{"compound": "amorphous In-Ga-Zn oxide (In:Ga:Zn = 5:1:6)", "system": "In atom (bonded to 5 O; to 4 O without the defect; 2.86 Å from the defect) at an O vacancy holding two H (charge 0; as one H on metal and a hydroxyl; the missing O was bonded to 2 In and 1 Ga; nearest metals Ga at 1.9 Å, In at 2.3 Å, In at 2.5 Å, Zn at 3.2 Å and Zn at 3.8 Å)", "method": "r2SCAN", "remark": "such values missed their lab check, which had only other elements; a learned potential made the glass; it may ionize in a larger cell", "¹¹⁵In quadrupolar coupling constant C_Q [MHz]": 157, "quadrupolar asymmetry": 0.67}
{"compound": "a-InGaZnO (In:Ga:Zn = 2:1:3)", "system": "In atom (bonded to 4 O; to 6 O without the defect; 2.69 Å from the defect) at an O vacancy (charge +2; the missing O was bonded to 3 In and 1 Zn; nearest metals In at 2.1 Å, In at 2.4 Å, In at 2.7 Å, Zn at 2.8 Å and Zn at 3.4 Å)", "method": "HSE06 on r2SCAN geometries", "remark": "such values missed their lab check, which had only other elements; a learned potential made the glass; includes a lasting rearrangement of the glass", "¹¹⁵In quadrupolar coupling constant C_Q [MHz]": -245}